formula & space group & theory & calculated bandgap energy [eV] \\
\hline
tetragonal Hf$_3$TaMn$_4$ & P4/mmm, #123 & LDA & 0.00 \\